SrPdPtSi2 (strontium palladium platinum silicide) [I-4m2] by r²SCAN → distance between the nearest palladium and silicon atoms 2.47 angstrom, distance between the nearest platinum and silicon atoms 2.47 angstrom, distance between the nearest strontium and silicon atoms 3.30 angstrom
CsTlMoCl6 (cesium thallium molybdenum chloride) [P312] by r2SCAN+U+rVV10 → distance between the nearest molybdenum and chlorine atoms 2.40 angstrom, distance between the nearest thallium and chlorine atoms 3.13 angstrom, distance between the nearest cesium and chlorine atoms 3.40 angstrom
ScTi3Ni4 intermetallic [R-3m] by r²SCAN → distance between the nearest titanium and nickel atoms 2.36 angstrom, distance between the nearest scandium and nickel atoms 2.77 angstrom
C12H26N8O10Pt [P-1] by r2SCAN+rVV10 → distance between the nearest platinum and oxygen atoms 2.02 angstrom